In₆IBr₅ [C2/m] by HSE06 → theoretical minimum direct energy gap 1.14 eV, theoretical band gap including spin-orbit coupling 1.12 eV, theoretical minimum direct band gap with spin-orbit coupling 1.12 eV
VNi [Pmma] by r²SCAN → bare intraband plasma frequency ħω_p 3.68 eV, smallest eigenvalue of the unscreened plasma frequency tensor 3.46 eV, ħω of the lowest plasmon 11.70 eV, αs (opaque sample) 38 %, luminous transmittance T_lum for a 10 nm thin film 13 %, hyperbolic spectral bandwidth Δ(ħω) 0.00 eV
Cs2MgZnF6 [R-3m] by r2SCAN shifted to the HSE06 gap → direct optical absorption onset E_onset at 1 μm⁻¹ 8.58 eV, theoretical energy difference ΔE (absorption onset minus band gap) 0.89 eV, direct optical absorption onset E_onset at 10 μm⁻¹ 9.13 eV, absorption coefficient at 589 nm from direct transitions 0.00 per μm, ideal solar cell efficiency η (thickness L = 0.5 μm, direct absorption) 0.0 %
Mg6PtBi2 [P-62m] by r²SCAN → shear modulus 11.7 GPa, Young modulus 32.5 GPa, Poisson coefficient 0.39, volumetric mass density 6.10 g/cm^3, hydrostatic bulk modulus 49.7 GPa, universal anisotropy 3.0
K₄Cu₄OCl₁₀ [C2/c] by r²SCAN → B/G 2.45, longitudinal wave velocity 3.08 km/s, S-wave velocity VS 1.58 km/s, mean sound velocity vm 1.77 km/s, Debye temperature 181 K, amorphous limit of the lattice thermal conductivity 0.41 W m-1 K-1
ZrNbNiP [P2₁/m] by r²SCAN → PDOS(EF) of zirconium 4d orbitals per eV per atom of Zr 0.82, PDOS(EF) of niobium 4d orbitals per eV per atom of Nb 1.19, PDOS(EF) of nickel 3d orbitals per eV per atom of Ni 0.77, PDOS(EF) of phosphorus 3p orbitals per eV per atom of P 0.10
BeSnF₄ [P2₁/m] by HSE06 → theoretical minimum direct energy gap 5.83 eV, theoretical band gap including spin-orbit coupling 5.61 eV, theoretical minimum direct band gap with spin-orbit coupling 5.80 eV
Pd₈InGe₂ [Immm] by r²SCAN → density of states at the Fermi energy 0.31 per eV per atom
MgTi₂O₅ (magnesium dititanate) [C2/c] by r²SCAN → single-crystal elastic constant C44 88.1 GPa, single-crystal elastic constant C55 86.7 GPa, single-crystal elastic constant C66 86.6 GPa, single-crystal elastic constant C15 7.1 GPa, single-crystal elastic constant C25 21.0 GPa, single-crystal elastic constant C35 -17.1 GPa
Sc3Ti [Pmm2] by r²SCAN → EFG tensor eigenvalue Vzz for Ti -1.72 ×10²¹ V/m², Ti quadrupolar asymmetry parameter ηQ 0.68, magnitude of the Ti quadrupole coupling constant 10.3 MHz, highest zero-field quadrupole resonance frequency of the Ti nuclei 2.10 MHz
C16H14Cl2N2O2 [P-1] by r2SCAN+rVV10 → shear modulus 6.1 GPa, Young modulus 16.1 GPa, Poisson coefficient 0.32, volumetric mass density 1.62 g/cm^3, hydrostatic bulk modulus 12.9 GPa, universal anisotropy 13
AcNbON₂ [P4mm] by r²SCAN → effective mass of electrons in the (001) plane 0.13 m_e, electron effective mass along the c axis 5.8 m_e